Crystal; Space group; Method; Result
tetragonal Sc4RhIn3 intermetallic; P4/mmm; r2SCAN meta-GGA; "mean Bader charge (Sc) 1.37 e; mean Bader charge (Rh) -1.85 e; mean Bader charge (In) -1.20 e"
tetragonal scandium niobium silicide (ScNbSi); I4/mmm; r2SCAN meta-GGA; "mean Bader charge (Sc) 1.50 e; mean Bader charge (Nb) 0.36 e; mean Bader charge (Si) -1.86 e"
tetragonal protactinium diantimonide; P4/nmm; r2SCAN+rVV10; "mean Bader charge (Pa) 1.59 e; mean Bader charge (Sb) -0.79 e"
triclinic AgZn4Ga2 intermetallic; P1; r2SCAN meta-GGA; "mean Bader charge (Ag) -0.29 e; mean Bader charge (Zn) 0.07 e; mean Bader charge (Ga) -0.01 e"
orthorhombic palladium tin telluride (PdSnTe); Pca21; r2SCAN meta-GGA; "mean Bader charge (Pd) -0.48 e; mean Bader charge (Sn) 0.68 e; mean Bader charge (Te) -0.20 e"
cubic NbWCr4 intermetallic; F-43m; r2SCAN meta-GGA; "mean Bader charge (Nb) 0.93 e; mean Bader charge (W) -0.35 e; mean Bader charge (Cr) -0.15 e"
tetragonal Sr2Cu4GeP3; P-4m2; r2SCAN meta-GGA; "mean Bader charge (Sr) 1.39 e; mean Bader charge (Cu) 0.08 e; mean Bader charge (Ge) -0.14 e; mean Bader charge (P) -0.99 e"
cubic La4RhAl12 intermetallic; Im-3m; r2SCAN meta-GGA; "mean Bader charge (La) 1.05 e; mean Bader charge (Rh) -2.99 e; mean Bader charge (Al) -0.10 e"
Ti4CuZn; P4/mmm; r2SCAN meta-GGA; "mean Bader charge (Cu) -1.22 e; mean Bader charge (Zn) -1.11 e"
cubic Sc4Pd7Ga6 intermetallic; Im-3m; r2SCAN meta-GGA; "mean Bader charge (Sc) 1.65 e; mean Bader charge (Pd) -0.96 e; mean Bader charge (Ga) 0.02 e"
TlCeCu2Cl8; Cmmm; r2SCAN+U; "mean Bader charge (Tl) 0.81 e; mean Bader charge (Ce) 2.22 e; mean Bader charge (Cu) 0.89 e; mean Bader charge (Cl) -0.60 e"
La4SbTe3; I4/mmm; r2SCAN+rVV10; "mean Bader charge (La) 1.52 e; mean Bader charge (Sb) -1.74 e; mean Bader charge (Te) -1.45 e"
monoclinic HI2; C2/m; r2SCAN+rVV10; "mean Bader charge (H) -0.02 e; mean Bader charge (I) 0.01 e"
orthorhombic HfGa3Al2 intermetallic; Cmmm; r2SCAN meta-GGA; "mean Bader charge (Hf) 1.16 e; mean Bader charge (Ga) -0.76 e; mean Bader charge (Al) 0.56 e"
tetragonal Pd2Cu3 intermetallic; P4/mmm; r2SCAN meta-GGA; "mean Bader charge (Pd) -0.28 e; mean Bader charge (Cu) 0.18 e"
CoAuSe2; R-3m; r2SCAN meta-GGA; "mean Bader charge (Co) 0.61 e; mean Bader charge (Au) 0.04 e; mean Bader charge (Se) -0.33 e"